Simulation summary

Within hybrid DFT (HSE06), a defect pair of P replacing Se and Ta replacing W in 2H-WSe2 (2H phase, experimental lattice parameters, 0 charge state, Cs symmetry) is found to have an average distance between the defect P atom and 2 neighboring W atoms of 2.363 Å.